Meep, on r2SCAN with the gap of HSE06 predicts that SrLa2Se2S2 (space group I212121) has a TM transmittance of the wire-grid polarizer at 248 nm of 41 %.

an index that was given by hand gives Hf2Al4C5 (space group R-3m) (gap: HSE06, wavelength: 248, period: 100, width: 30, height: 150) (remark: with an index that was given by hand) a TM transmittance of the wire-grid polarizer at 248 nm of 41 %, a refractive index n of the film at 248 nm of 2.79 and an Im(ñ) of the film at 248 nm of 1.60.